Calculated properties

| crystal | space group | case | method | result |
|---|---|---|---|---|
| LaAgGa6 | P4/mmm | - | WC | near-Fermi-level density of states (DOS, window half-width ≈ 0.2 eV) 0.248 states/eV per atom |
| W3S8O | Cmmm | under 6 GPa pressure | GFN1-xTB (tight binding) | minimum optical phonon frequency ω_min at the Γ point (imaginary modes negative) -487.9 cm-1 |